First-principles data

formula & symmetry & method & volume [Å³/atom] \\
\hline
orthorhombic MgV2O5 & Cmcm, No. 63 & r2SCANh & 12.5 \\
monoclinic Na16Pt7SnH16F64 & C2/m, No. 12 & DFT (r2SCAN) & 11.4 \\
Bi2O2(SO4) & C2/c & r2SCAN+rVV10 & 12.9 \\
LiAg15Ga16Se24S8 & P1 & hybrid DFT (HSE06) & 24.1 \\